{"compound": "Ba4Si23", "space_group": "Pm-3n", "system": "isolated Sn solute atom", "method": "r2SCAN meta-GGA", "remark": "it replaces Ba", "E_sol at the solubility limit [eV]": -0.42, "solute relaxation volume [Å³ per solute atom]": -7.5}
{"compound": "Bi5HfLa3", "space_group": "P63/mcm", "system": "isolated Mn solute atom", "method": "r²SCAN+rVV10", "remark": "it replaces Hf", "E_sol at the solubility limit [eV]": 0.30, "solute relaxation volume [Å³ per solute atom]": -1.9, "solute magnetic moment [μ_B]": 4.3}
{"compound": "PdTa", "space_group": "P4/nmm", "system": "isolated Mn solute atom", "method": "r2SCAN meta-GGA", "remark": "it replaces Ta", "E_sol at the solubility limit [eV]": 0.67, "solute relaxation volume [Å³ per solute atom]": -2.4, "solute magnetic moment [μ_B]": 4.0}
{"compound": "platinum digermanide", "space_group": "Pnnm", "system": "isolated P solute atom", "method": "r2SCAN meta-GGA", "remark": "it replaces Ge", "E_sol at the solubility limit [eV]": 0.37, "solute relaxation volume [Å³ per solute atom]": -3.6}
{"compound": "titanium monosulfide", "space_group": "P-6m2", "system": "isolated Cu solute atom", "method": "r2SCAN meta-GGA", "remark": "it replaces Ti", "E_sol at the solubility limit [eV]": 2.03, "solute relaxation volume [Å³ per solute atom]": 2.8, "binding energy Eb of the most strongly bound adjacent solute–vacancy pair [eV]": 0.52}
{"compound": "B33 nitinol", "system": "isolated V solute atom", "method": "r2SCAN meta-GGA", "remark": "it replaces Ti", "E_sol at the solubility limit [eV]": 0.52, "solute relaxation volume [Å³ per solute atom]": -2.3, "solute magnetic moment [μ_B]": 1.2}
{"compound": "B2 WTa", "system": "isolated Cu solute atom", "method": "r2SCAN meta-GGA", "remark": "it replaces W", "E_sol at the solubility limit [eV]": 0.65, "solute relaxation volume [Å³ per solute atom]": -2.6}
{"compound": "C38-type manganese aluminum germanide", "system": "isolated V solute atom", "method": "r2SCAN meta-GGA", "remark": "it replaces Mn", "E_sol at the solubility limit [eV]": 0.06, "solute relaxation volume [Å³ per solute atom]": 4.0, "solute magnetic moment [μ_B]": 0.9}